First-principles data

Calculations on the (110) surface plane of Laves phase CsBi₂ with r2SCAN+rVV10 yield a γ_surf of 0.36 J/m^2.

With rev-vdW-DF2, we obtain for the (0001) surface plane of rhombohedral La₄N₃ in R-3m a γ_surf of 0.65 J/m^2.

Calculations on the (101) surface of ZrMnAs in Pnma with r2SCAN+rVV10 yield a γ_surf of 1.99 J/m^2.

Calculations on the (211) surface of RhZn in Pm-3m with r2SCAN yield a γ_surf of 2.12 J/m^2.

Calculations on the (010) surface plane of orthorhombic Na₂PdS₂ in Cmc2₁ with r2SCAN yield a γ_surf of 0.58 J/m^2.

Calculations on the (013) surface of Nb5AlC2 in Immm with r2SCAN (remark: perhaps lowered by a distortion) yield a γ_surf of 2.06 J/m^2.

With r2SCAN+rVV10, we obtain for the (101) surface of Pt2SeS in P-4m2 a γ_surf of 1.02 J/m^2.

With r2SCAN, we obtain for the (321) surface of Ca4Al6O12Te in I-43m (remark: may be polar) a γ_surf of 1.35 J/m^2.

With RPBE, we obtain for the (110) surface plane of monoclinic Cd₂InBi₅ in Cm (remark: perhaps lowered by a distortion) a γ_surf of 0.15 J/m^2.

Calculations on the (112) surface of Sr2ZnMoO6 in I4/m with r2SCAN+rVV10 yield a γ_surf of 1.23 J/m^2.

With r2SCAN, we obtain for the (11-23) surface plane of hexagonal Mo₂Ni₃Si in P6₃/mmc a γ_surf of 2.99 J/m^2.

With r2SCAN+rVV10, we obtain for the (301) surface plane of tetragonal Mo₈BrF₄₇ in I4mm (remark: perhaps lowered by a distortion) a γ_surf of 0.04 J/m^2.

With r2SCAN+rVV10, we obtain for the (311) surface of AsTe in Fm-3m a γ_surf of 0.46 J/m^2.

With RPBE, we obtain for the (10-10) surface plane of trigonal CoAuSn₂ in P-3m1 (without spin polarization) a γ_surf of 0.71 J/m^2.

Calculations on the (11-20) surface plane of hexagonal BaPd₂Au₃ in P6/mmm with r2SCAN yield a γ_surf of 1.05 J/m^2.

Calculations on the (111) surface plane of monoclinic Cu₂HgSnTe₂S₂ in C2 with r2SCAN yield a γ_surf of 0.34 J/m^2.